Simulation summary

anatase TiO2, N_{O}-Al_{Ti} associate, charge +1, spin 1/2, about Cs symmetry, nucleus: Ti with 5 O at 1.87 to 2.02 Å and 1 N at 1.95 Å, 1.95 Å from the atom with the most spin
functional: hybrid DFT (HSE06)
principal titanium-47 hyperfine parameter closest to zero: 3.78 MHz
⁴⁷Ti principal hyperfine coupling constant (intermediate in magnitude): 4.56 MHz
largest-magnitude principal value of the ⁴⁷Ti hyperfine tensor: 6.17 MHz
core-polarization contribution to the ⁴⁷Ti isotropic hyperfine coupling: 0.04 MHz